Calculated properties

- 4H-stannic sulfide, uniaxial strain ε = +1% along [11-20]: rev-vdW-DF2 median energy of the optical transitions 4.787 eV, energy relative to the unstrained cell 0.724 meV/atom, uniaxial stress, positive in tension 1.054 GPa
- indium(II) sulfide (InS) (Pnnm), +2.25% shear deformation between [010] and [100]: TASK median energy of the optical transitions 5.571 eV
- Sr$_2$SH$_2$ (P-3m1), +4.5% shear deformation between [1-100] and [0001]: r2SCAN median energy of the optical transitions 7.088 eV, energy relative to the unstrained cell 4.463 meV/atom, shear stress 1.500 GPa
- MgB$_2$GeO$_6$ (R-3): TM median energy of the optical transitions 11.65 eV
- KMgBiCl$_6$ (P312), under 3 GPa pressure: HSE06+BSE median energy of the optical transitions 7.924 eV
- Mg$_4$SSe$_2$Te (C2): HSE06 median energy of the optical transitions 7.063 eV, energy relative to the I-42m order 5.591 meV/atom
- molybdic anhydride-II: r2SCAN median energy of the optical transitions 5.899 eV
- Nb2O5 (Pnma): PBEsol median energy of the optical transitions 6.872 eV
- LiAgCrO$_4$ (I-4): SG4 median energy of the optical transitions 4.259 eV
- CsAgCdS2 (I-4m2): G0W0+BSE median energy of the optical transitions 6.173 eV
- AlSCl (R3m), +0.8% uniaxial strain along [11-20]: rev-vdW-DF2 median energy of the optical transitions 7.569 eV, energy relative to the unstrained cell 0.326 meV/atom, uniaxial stress, positive in tension 0.620 GPa
- HfZrTi$_2$O$_8$ (P-42m): r2SCAN median energy of the optical transitions 6.813 eV
- AgAlS$_2$O$_8$ (C2/m): r2SCAN median energy of the optical transitions 12.87 eV
- KAs$_4$N$_3$O$_6$ (P6/mmm): rev-vdW-DF2 median energy of the optical transitions 6.796 eV
- FrLiHgSe$_2$ (I-4m2): HSE06+BSE median energy of the optical transitions 4.906 eV
- chalcopyrite CGSe, +1.6% biaxial strain in (110), no Poisson relaxation: r2SCAN median energy of the optical transitions 3.954 eV, energy relative to the unstrained cell 5.417 meV/atom, mean in-plane stress, positive in tension 2.467 GPa